Calculated properties

We ran r2SCAN+rVV10 on tetragonal SrLa2Te4 (space group I-42d) and found that its bulk elastic modulus is 48 GPa. When triclinic Al16P8I13Br11 (space group P1) is calculated with r²SCAN, the shear elastic modulus is 14 GPa and the E is 34 GPa. We ran r2SCAN+U on NiGe(OH)6 (space group P-1) and found that its density is 3.81 g/cc and its decomposition energy (negative if stable) is -14 meV atom⁻¹. We ran r2SCAN+rVV10 on rhombohedral ThMo6Se8 (space group R-3) and found that its bulk elastic modulus is 95 GPa.